Task: estimate the r²SCAN result for a neutral oxygen monovacancy in monoclinic Cu15V9O32 (C2/m, monoclinic).
Answer: M_tot(with vacancy) − M_tot(pristine) -2 Bohr magnetons

Q: What does r²SCAN give for orthorhombic KCuZrTeSe2 (Cmcm, orthorhombic)?
A: The E_form is -1.19 eV atom⁻¹.

Task: estimate the HSE06 result for tetragonal KMgP (P4/nmm, tetragonal).
Answer: computed minimum direct band gap 2.54 eV, crystallographic density D_x 2.09 g/cc and energy above the lowest-energy combination of other phases -164 meV/atom

Task: estimate the r²SCAN result for the (110) surface of RhPbBi (Fmmm).
Answer: vacuum work function 3.89 eV

Task: estimate the r2SCAN+rVV10 result for monoclinic CaHf2SnS6 (P21/m, monoclinic).
Answer: shear modulus G 27 GPa and Young's modulus E 67 GPa

Q: What does r2SCAN+rVV10 give for the (001) surface plane of orthorhombic Cs4MgCd5Te8 (I222, orthorhombic)?
A: The IP is 3.23 eV.

Task: estimate the r²SCAN result for Co2Ni3Te (P63/m).
Answer: shear modulus G 53 GPa and Young's modulus E 137 GPa

Task: estimate the r²SCAN result for LaYbNiN (Cmcm).
Answer: E_form -0.90 eV atom⁻¹